GaN (wurtzite), Zn content 12.5% and Sn content 12.5% of cation sites, cell and ions relaxed to zero stress, one Ga36Zn6Sn6N48 SQS cell, single ferroelectric domain / DFT (PBEsol) (remark: not checked against measurements; the gap is narrow, which makes responses unsure) / piezoelectric constant e33 0.88 C/m² / piezoelectric constant e31 -0.48 C/m² / piezoelectric constant e15 -0.32 C/m² / piezoelectric constant e31,f of a clamped film -0.73 C/m²